Computed values

dissociative electron attachment to gas-phase GeH2F yielding GeHF⁻ + H; ωB97M-V//ωB97X-D3(BJ) (remark: not checked against measurements); thermochemical threshold energy at 0 K 0.88 eV
gas-phase dissociative electron attachment e⁻ + TaMeCl3 → TaMeCl2 + Cl⁻; ωB97M-V//ωB97X-D3(BJ) (remark: not checked against measurements; a ground state's spin is unsure); thermochemical threshold energy at 0 K 1.06 eV
gas-phase dissociative ionization e⁻ + MoO(OMe)2 → MoO(OMe) + OCH3⁺ (rearranged) + 2 e⁻; PBE0-D3(BJ)//ωB97X-D3(BJ) (remark: not checked against measurements; a ground state's spin is unsure); thermochemical threshold energy at 0 K 10.93 eV
the gas-phase dissociative ionization e⁻ + Mo(CO)2(CNMe) → Mo(CO)(CNMe) + CO⁺ + 2 e⁻, CNMe: methyl isocyanide; B2GP-PLYP-D3(BJ)//ωB97X-D3(BJ) (remark: not checked against measurements; a ground state's spin is unsure); thermochemical threshold energy at 0 K 16.81 eV